Calculated properties

[evGW0@PBEsol] O12Sc6W (R-3, no. 148): calculated energy band gap = 5.15 eV
[r²SCAN] trisodium hexafluorochromate (Na3CrF6) (P-31c, no. 163) (remark: doubtful): m_e* = 7.61 m_e
[r²SCAN] Pu2O2S (P-3m1), +2.4% uniaxial strain along [0001], other dimensions held: lowest zone-center optical phonon frequency (negative if imaginary) = 78.67 1/cm
[SevenNet-l3i5 (machine-learned potential)] Ba2Ga2MnO6 (R-3m, no. 166): volume = 16.5 A^3/atom